Calculated properties

r²SCAN predicts that Ca2MgF6 (space group P4_2/mnm, #136) (for T = 300 K) has a phonon frequency below which 50% of the heat is carried for a grain size of 100 nm of 93 cm^-1 and a phonon frequency below which 90% of the heat is carried for a grain size of 100 nm of 268 cm^-1.